Within PBEsol, one W atom adsorbed on two Cu monolayers grown pseudomorphically on Rh(111) (remark: a lower site may have been missed; the adatom is metastable, as it's lower once it enters or rearranges the surface; it's partly embedded in the top layer; functionals disagree on its spin; the added element's arrangement is assumed) is found to have an energy change on exchange with a surface atom of -1.980 eV.
Within r²SCAN+rVV10, an isolated W adatom on Cu(100) whose top layer contains Pt at a fraction of 1/4 (remark: a lower site may have been missed; the adatom is metastable, as it's lower once it enters or rearranges the surface; functionals disagree on its spin; the added element's arrangement is assumed) is found to have an energy change on exchange with a surface atom of -1.533 eV.
Ir/Al(111) (single adatom, 3% biaxial tensile strain) was studied in r²SCAN+rVV10 (remark: the adatom is metastable, as it's lower once it enters or rearranges the surface; it's partly embedded in the top layer), where its energy change on exchange with a surface atom equals -1.605 eV.
Al/Ag(110) (single adatom) was studied in r²SCAN+rVV10, where its energy change on exchange with a surface atom equals -0.148 eV.